Simulation summary

1. KBr3 (potassium tribromide) [P-1, triclinic]: HSE06 calculated smallest direct gap 2.248 eV
2. CdI6Sn2 [C2/m, monoclinic]: HSE06+D3 calculated smallest direct gap 2.743 eV
3. (010)-oriented HOSY surface [P2_1/m, monoclinic], 5.8 Å film: HSE06 calculated smallest direct gap 3.842 eV
4. (110)-oriented CaHgP2Sr surface [Cmc2_1, orthorhombic], 12.3 Å film: vdW-DF3-opt1 calculated smallest direct gap 0.714 eV